Calculated properties

Crystal	Space group	Case	Functional	Result
K2Sn2O3	I213, #199	In-on-Sn substitution (In_{Sn}), substituted fraction x = 1/8	DFT-LDA	calculated energy separation between the highest filled and lowest empty states 0.000 eV
GaBN2	R3m, #160	-	DFT (PBEsol)	a 2.880 Å; unit-cell edge length c 14.30 Å; density ρ 5.261 g/cm^3; average nearest-neighbor distance 1.649 Å; shortest nearest-neighbor distance 1.499 Å
GaVC2	P63mc, #186	-	DFT (PBEsol)	bulk modulus B0 172 GPa
CdPSe3	R-3, #148	-	rev-vdW-DF2	cell volume per atom 25.0 Å³/atom
ScNbSi2	Pmc21	(010) surface, 5.2 Å film	DFT (PBE)	near-Fermi-level density of states (DOS, window half-width ≈ 0.2 eV) 0.954 states/eV per atom
CoCuGe2	Pmn21	-	PET-OMat-S (machine-learned potential)	Hill shear modulus 39.46 GPa; aggregate Young's modulus Y (VRH) 106.8 GPa
ordered Si0.5Sn0.5	P63/mmc, #194	(0001) face, H-terminated 13.8 Å slab	HSE06@PBE	calculated bandgap energy 1.04 eV
Si2CGe	P3m1, #156	N-on-C substitution (N_{C}), substituted fraction x = 1/9	vdW-DF-cx	near-Fermi-level density of states (DOS, window half-width ≈ 0.4 eV) 0.211 states/eV per atom